According to PBEsol+DMFT, Ti2MnPt2CoAl2 in C222 (ordered P-4m2 structure) has a computed electronic band gap of 0.00 eV.
At the LDA level, HfNiSiAs in P4/nmm shows a density of states N(E) averaged over approximately E_F ± 0.2 eV of 0.779 states/eV per atom, a max. atomic spin moment m_s of 0.000 μB and a DOS spin polarization near E_F of -13.67 %.
According to HSE06, HgAg4As2 in R-3m (remark: doubtful: it includes the strain energy of another functional's geometry) has a formation energy of 0.15 eV per atom.
According to PBE0-1/3, Cu2HgGeS3Se in Cm has a computed direct band gap of 2.383 eV.
At the MN15-L level, Hf3VSe8 in R-3m (remark: doubtful) shows a density of states N(E) averaged over approximately E_F ± 0.4 eV of 0.333 states/eV per atom and a max. atomic spin moment m_s of 1.790 μB.
According to MACE-MPA-0 (machine-learned potential), Pd8AuGe2 in C2/m (-1.5% (001) biaxial strain) has a strain energy E_s of 3.606 meV/atom and a mean in-plane stress (negative in compression) of -2.426 GPa.
According to PET-OMat-S (machine-learned potential), Co5PdAl6 in Cmmm (+1.5% uniaxial strain along [010]) has a strain energy E_s of 1.390 meV/atom and a uniaxial normal stress (compression negative) of 2.592 GPa.
According to MACE-MPA-0 (machine-learned potential), BaYCo4P4 in P4/mmm (at 3 GPa) has an atomic volume of 15.5 Å^3/atom.
According to HSE06+D3, InScCl6 in C2 has a crystal density of 2.814 g/cm3, a mean NN distance of 2.501 Å, an a of 6.444 Å, a lattice constant b of 11.15 Å, a c-axis length of 6.474 Å and an angle β between the conventional lattice vectors a and c of 109.1 °.
According to r2SCAN, TiNbSi4 in C2/m (+3% biaxial strain in the (001) plane) has an atomic volume of 15.2 Å^3/atom.
According to HSE06, Pt2Al3 in P-3m1 (under +1.5% shear between [0001] and [1-100]) has a density of states N(E) averaged over approximately E_F ± 0.2 eV of 0.148 states/eV per atom.
At the PBEsol level, Nb2InO6 in C2/m shows a density of states N(E) averaged over approximately E_F ± 0.2 eV of 0.310 states/eV per atom.